First-principles data

β-Si3N4(0001) with 6.0 NH2 and 6.0 NH per nm², surface N atom (bonded to H and Si, and to Hf of the adsorbate; accepting an H bond from N; 0.1 Å above the adsorbate-free surface's top heavy atom) beside the adsorbed product of the step N-Hf(NMe2)3* + NH3 → N-Hf(NH2)(NMe2)2* + HNMe2 (earlier: Hf(NMe2)4 binds at N-H and loses NMe2 as HNMe2), coverage 0.67 per nm² / HSE06 ΔSCF on r2SCAN+rVV10 geometries (remark: its lab check passed, but had no case like this; the product may have lower forms) / nitrogen 1s ionisation energy referred to the adsorbate-free surface's vacuum level after calibration against a single measured line 400.29 eV / N 1s CLS relative to the substrate component -0.15 eV